First-principles data

## CsYIn2BrCl5 (P1)
PBEsol results
mean distance from Br to its nearest neighbour: 2.786 Å

## K2CaI2Br2 (Cm, monoclinic)
r2SCAN results
mean distance from Br to its nearest neighbour: 2.905 Å
mean distance from I to its nearest neighbour: 3.120 Å